Simulation summary

According to PBE0, La2GeI2 in C2/m has a theoretical band gap of 1.4 eV.
According to HSE06, intermetallic CaLa2Pd in Pnma has a theoretical band gap of 0.0 eV.
According to r²SCAN+D3(BJ), AlTaSe2S2 in P-1 has a volume of 22 Å³ per atom.
At the r2SCAN level, neutral Ni on the Al site in intermetallic FeCoNiAl in F-43m (supercell size: 32 atoms) (remark: doubtful) shows a net spin moment of the cell of 42.65 μB.
At the N12 level, intermetallic RuNiGaAl in Pmmm shows a density of states within about 0.4 eV of the Fermi level of 0.329 states/eV per atom, a shear modulus (Hill average) of 94.46 GPa, a Young's modulus (Hill average) of 245.0 GPa and a Poisson's ratio (Hill average) of 0.297.
At the mBEEF level, a neutral Si interstitial in SnSi4 in Imma (50-atom cell) (remark: doubtful: the moment doesn't fit the electron count, so bands are partly filled on this k-mesh) shows a net spin moment of the cell of 0.980 μB and a largest spin moment on one atom of 0.125 μB.
At the HSE06 level, a substitutional Sn impurity at the Nb site in intermetallic TiNbCo6 in P-6m2 (1 of 6 replaced) shows a substitution energy of 1.8 eV.
According to HSE06+D3, Mg2Al2Se5 (magnesium aluminum selenide) in P-3m1 has a theoretical smallest direct gap of 2.193 eV.
At the r2SCAN level, a neutral missing Co atom (next to 8 Co and 4 Cr) in intermetallic CrCo3 in P4/mmm (supercell size: 32 atoms) shows a mean outward shift of the defect site's first shell of neighbours of -0.025 Å and a largest shift of a host atom of 0.043 Å.
At the GAM level, the (1 0 1) surface of indium antimonide (InSb) in P42/mnm (12.0 Å slab) (remark: doubtful: it includes the strain energy of another functional's geometry) shows a surface energy of 0.3 J/m².
According to LDA, Co4AlSi3Ge4 in I-42m has a density of states within about 0.4 eV of the Fermi level of 0.547 states/eV per atom.
At the PBEsol level, a substitutional Hf impurity at the Pt site in Pt2B (platinum boride) in P63/mmc (1 of 16 replaced) shows a lattice constant a of 2.953 Å, a lattice constant c of 10.22 Å, a mean distance from the doped site to its 3 nearest neighbours of 2.577 Å and a change in volume per atom of 2.487 %.